DFT results

Ir2Pb (space group Pnma) by r2SCAN+SOC => ΔH_f 0.6 eV atom⁻¹
Y2V2CSi2 (space group C2/m) by PET-OMat-S (machine-learned potential) => ΔH_f -0.7 eV atom⁻¹